Computed values

compound, symmetry, system, theory, remark, result
GaCdPdBa, No. 160, -1% uniaxial strain along [0001], r2SCAN, -, mean transverse strain 0.262 %
Al4Co, No. 139, +3.38% shear strain between [110] and [001], r2SCAN, -, phonon-limited resistivity at 300 K 8 μΩ cm
AuFe4Ti, No. 216, -, r²SCAN+rVV10, doubtful, magnetic moment 1.5 μB per atom
WNb2ZrP4, No. 25, -, PBEsol, -, lowest optical phonon at the zone centre (negative if imaginary) 84.37 cm⁻¹; electron-phonon coupling constant λ 0.207; electrons' mean free path at 300 K 7.368 nm